Compound & Space group & Functional & Mean free path of electrons at 300 K [nm] \\
\hline
rock-salt lutetium monobismuthide & - & phonons alone in PBEsol, at 300 K & 26.3 \\
Th2AgSb3 & #115 & phonons alone in PBEsol, at 300 K & 4.1 \\
IrCuBe2 & #123 & phonons alone in PBEsol, at 300 K & 17.9 \\
LaOs2Si2 & #139 & phonons alone in PBEsol, at 300 K & 8.6 \\
ZrBeGa & #187 & phonons alone in PBEsol, at 300 K & 7.1 \\
MgRuGe & #107 & phonons alone in PBEsol, at 300 K & 24.3 \\
Ac3InN & #221 & phonons alone in PBEsol, at 300 K & 6.5 \\
LaNi2Rh2Si & Cmmm & phonons alone in PBEsol, at 300 K & 6.0 \\
LaIrIn5 & #123 & phonons alone in PBEsol, at 300 K & 12.9 \\
CaCoB4 & #65 & phonons alone in PBEsol, at 300 K & 14.9 \\
NiPtGe & #129 & phonons alone in PBEsol, at 300 K & 25.0 \\
Sr2Pt2Al & Immm & phonons alone in PBEsol, at 300 K & 10.8 \\
YGaH & #63 & phonons alone in PBEsol, at 300 K & 7.0 \\
Ba2Au4H & #187 & phonons alone in r²SCAN, at 300 K & 10.3 \\
LaRhP & #109 & phonons alone in PBEsol, at 300 K & 2.7 \\
YAlGe & #63 & phonons alone in PBEsol, at 300 K & 12.4 \\
RuPtBe2 & #225 & phonons alone in PBEsol, at 300 K & 7.3 \\
TaRh2Ir & P4/mmm & phonons alone in PBEsol, at 300 K & 15.3 \\
ThAuGe & #156 & phonons alone in PBEsol, at 300 K & 3.6 \\
RhPdH4 & #123 & phonons alone in PBEsol, at 300 K & 5.9 \\
Sc3CoC4 & #71 & phonons alone in PBEsol, at 300 K & 5.2 \\
zeta-phase Ta4C3 & - & phonons alone in PBEsol, at 300 K & 10.0 \\
PdAg2 & I4/mmm & phonons alone in PBEsol, at 300 K & 48.8 \\
NaIrH3 & #221 & phonons alone in PBEsol, at 300 K & 95.0 \\